DFT results

According to optB88-vdW, the (100) surface of Mg7Sn [I4/mmm] (6.7 Å film) has a theoretical energy gap of 0.0 eV.

According to HSEsol, the (001) face of gallium oxide (GaO) [#92] (thickness t = 11.2 Å) has a theoretical energy gap of 0.0 eV.

At the r2SCAN level, the (10-10) face of rubidium sodium phosphide (Rb2NaP) [#194] (thickness t = 4.6 Å) shows a theoretical energy gap of 0.2 eV.

According to r2SCAN, Ca2AgAuPb4 [P-4m2] has a theoretical energy gap of 0.0 eV.